clinopyroxene MgGeO3 (space group C2/c, no. 15), H interstitial defect / the study of a defect (r²SCAN, against HSE06's band edges, with one trapped carrier's self-interaction removed) / ΔEf of the defect at midgap under optimal growth conditions for its formation: 0.22 eV
TiAuGa2 intermetallic (space group P4/mmm, no. 123), (100)-oriented surface / DFT-r2SCAN / surface energy σ: 1.45 J/m^2
A15 Nb3Ge / DFT-r2SCAN / mean formation energy of a set of vacancies: 1.72 eV
Mg11V10O21 (space group Cm), (113) surface / DFT-r2SCAN (remark: may be polar) / surface energy σ: 1.95 J/m^2
Zn2Sb3I (space group C2/c, no. 15) / r²SCAN+rVV10 / ionisation energy of a hydrogen-like donor: 15.1 meV / effective donor Bohr radius aD: 31.3 Å / ε_static (point-charge screening): 15.2
Pb3S2F2 (space group I213, no. 199) / DFT-HSE06 / calculated energy band gap: 2.63 eV
Zr2N3H2 (space group R-3m, no. 166) / rev-vdW-DF2 / atomic volume: 10.4 Å³ per atom
Hg2SiSe4 (space group I-4, no. 82) / DFT-r2SCAN / atomic volume: 26.6 Å³ per atom
Ti(SO4)(OH)2 (space group P-1) / DFT-HSE06 / calculated energy band gap: 4.71 eV
Ti7B4O3 (space group Immm, no. 71) / DFT-r2SCAN / mass density: 5.01 g/cm3 / E_hull (compound itself excluded from the hull): 27 meV atom⁻¹ / cohesive energy Ec: 6.42 eV/atom / N(EF): 0.42 per eV per atom
cesium barium nickel telluride Cs8BaNi5Te10 (space group Cm, no. 8) / r²SCAN+rVV10 / bulk elastic modulus: 24 GPa
PtGaAl intermetallic (space group F-43m, no. 216), (331)-oriented surface / DFT-r2SCAN / surface energy σ: 1.31 J/m^2
laitakarite (Bi4Se3) / r²SCAN+rVV10 / magnetic moment: 0.00 μ_B/atom
V7(BO3)8 (space group P1, no. 1) / r²SCAN+U / G-modulus: 84 GPa / tensile modulus: 213 GPa
K2AgTaTe2Se2 (space group Fdd2) / r²SCAN+rVV10 / atomic volume: 33.8 Å³ per atom
Ni2RuRe3O11F(010) surface (space group Amm2, no. 38) / RPBE / energy of adsorption of H2O (GGA-RPBE): -0.91 eV
Sc3NbO (space group Pm-3m) / DFT-r2SCAN / G-modulus: 51 GPa / tensile modulus: 132 GPa
Na2ThOs4Si2P2 (space group Immm, no. 71) / DFT-HSE06 / calculated energy band gap: 0.00 eV
Sr3GeO (space group P63/mmc, no. 194) / DFT-HSE06 / calculated min. direct gap: 1.35 eV / calculated band gap including spin-orbit coupling: 1.29 eV
NaHf5Ti2Si7Te7 (space group C2/c, no. 15) / DFT-r2SCAN / formation energy: -0.77 eV/atom
Mn2Pd9I (space group P-4m2) / DFT-r2SCAN / atomic volume: 16.8 Å³ per atom
Zr2Nb2C3As (space group P63/mmc, no. 194) / DFT-PBEsol / mass density: 7.46 g/cm3 / E_hull (compound itself excluded from the hull): 38 meV atom⁻¹ / N(EF): 0.50 per eV per atom
Zr2O2SeS (space group P21, no. 4), H interstitial defect / r²SCAN+rVV10, against HSE06's band edges / distance of the deepest charge transition level from the closer band edge: 0.79 eV / donor ionization energy: 0.79 eV / acceptor energy level EA measured from the top of the valence band: 2.37 eV / formation energy of interstitial H⁺ with the Fermi level at the valence band maximum: -0.14 eV
cesium zinc indium arsenide CsZnIn2As3 (space group P42/mmc, no. 131) / r²SCAN+rVV10 / mass density: 5.41 g/cm3 / E_hull (compound itself excluded from the hull): -15 meV atom⁻¹ / cohesive energy Ec: 2.89 eV/atom